Computed values

formula & symmetry & system & theory & remark & result & observed \\
\hline
Ta2WMo6 & C2/m & +2% uniaxial strain along [001] & DFT-PBEsol & - & mean atomic volume 15.9 Å³ per atom & - \\
Ge1 N8 Si4 Zr1 & I-4 & - & BEEF-vdW & doubtful & direction-averaged hole mass mh (harmonic mean) 2.073 m₀ & - \\
Al1 Pt4 & I4/m & - & AM05 & - & theoretical E_gap 0.00 eV & - \\
As1 Ga2 P1 & Cm & - & evGW0@r2SCAN & - & theoretical E_gap 2.13 eV & GaP0.5As0.5 (alloy, F-43m): band gap = 2.05 eV \\
Ag1 Au5 Sb1 & P4/mmm & biaxial ε∥ = -1.5%, (100) plane & DFT-r2SCAN & - & mean atomic volume 19.6 Å³ per atom & - \\
Mo2 Nb4 Ta3 & P-3m1 & at a pressure of 6 GPa & DFT-PBEsol & - & mean atomic volume 16.5 Å³ per atom & - \\
Hf1 Mn1 O9 Sr3 Ti1 & P3m1 & - & DFT-PBEsol & - & net magnetization 0.20 μB per atom & - \\
C2 Ta1 Ti3 Tl2 & P3m1 & - & DFT-HSE06 & - & elastic stiffness c33 270.7 GPa; elastic stiffness c44 94.09 GPa; Poisson's ratio (Voigt–Reuss–Hill average) 0.223; aggregate compressional wave velocity VP 5.354 km s⁻¹; S-wave velocity of the polycrystalline material 3.197 km s⁻¹; θD from the mean sound velocity 425.7 K & - \\